CdCl₆NaSc [P3] | r2SCAN | volume 21.9 Å³/atom
Ag2ZnSiO4 [Pc], +1% uniaxial strain along [001], other dimensions held | PET-MAD-S 1.6 (machine-learned potential) (remark: without LO-TO splitting) | highest Γ-point phonon frequency 900 cm⁻¹
fluorite-type CoSi2 [Fm-3m] | HSE06 (remark: without LO-TO splitting) | highest Γ-point phonon frequency 350 cm⁻¹
AgSiY₂ [Amm2] | HSE06 | calculated band gap 0.00 eV
CuMgNiZn [F-43m], at 2.5 GPa | LDA | volume 12.2 Å³/atom
AlInN₄Sc₂ [R3m], +2.25% biaxial strain in the (0001) plane, other dimensions held | PBEsol | calculated direct band gap 1.669 eV
AgLaSeSrTe₂ [Cmcm] | r2SCAN | orientationally averaged effective hole mass (harmonic average) 0.546 m₀
BaH₂N₂Sr [Amm2] | r2SCAN | highest Γ-point phonon frequency of the simulation cell 3260 cm⁻¹ | ΔH_mix relative to SrHN (Cmcm) and BaHN (Cmcm) 24.61 meV/atom
AlGaTaZn [I-4m2] | r2SCAN | lowest optical-branch frequency at the BZ center (negative for an imaginary mode) 109.2 cm⁻¹ | phonon resistivity ρph perpendicular to c at room temperature 15.72 micro-ohm cm | phonon-limited electrical resistivity ρc at room temperature 13.65 micro-ohm cm | electron-phonon coupling constant λ 0.271 | electronic mean free path at room temperature 11.06 nm
VTe2 [P-6m2], +2% biaxial strain in the (0001) plane | HSE06 | magnetization M 0.33 μB per atom
Ge₃RuSiW [Amm2] | LAK | N(E) within ~0.2 eV of EF 0.575 states/eV per atom
stibnite Sb2S3 [Pnma], +1.5% biaxial strain in the (001) plane | r2SCAN+D3(BJ) (remark: without LO-TO splitting) | highest Γ-point phonon frequency 343 cm⁻¹